With r²SCAN+rVV10, we obtain for Ag$_{2}$NpBr$_{6}$ (P$\bar{3}$1m, no. 162) a net spin moment of 0.00 μB/atom.
With r²SCAN with HSE06 band edges, we obtain for the Ti$_{\mathrm{Pb}}$ defect in PbTi$_{3}$O$_{7}$ (P2$_{1}$/m, no. 11) (remark: further charges may be stable) a (2+/+) charge transition level below the CBM of 0.40 eV.